DFT results

## CN–Si2–Br sheet stretched by 2% and charged with 2×10¹³ electrons/cm²
VASP (PBE, rigid bands) results
gate bias: -1.59 V
capacitive equivalent thickness: 1.72 nm